## a-SiO$_{2}$ with an OH site density of 4.1 sites/nm², tricarbonyl(trimethylenemethane)ruthenium adsorbed on a full inhibitor layer of trimethoxy(phenyl)silane (bound by SiPh(OMe)3 + H* → SiC8H11O2* + CH4O; 2.1 per nm²), 1.45 nm² supercell
r2SCAN+rVV10 results
remark: not checked against measurements; one patch of a glass that a learned potential made; the slab has a lower form
molecular adsorption energy (negative if bound): -0.68 eV

## a-HfO$_{2}$ with an OH site density of 6.7 sites/nm², (cyclopentadienyl)tris(dimethylamido)hafnium adsorbed on a full inhibitor layer of butyl(dimethylamino)dimethylsilane (bound by SiMe2(nBu)(NMe2) + H* → SiC6H15* + C2H7N; 2.5 per nm²), less one molecule per cell,, 1.19 nm² supercell
HSE06-D3(BJ)//r2SCAN+rVV10 results
remark: not checked against measurements; one patch of a glass that a learned potential made
molecular adsorption energy (negative if bound): -1.03 eV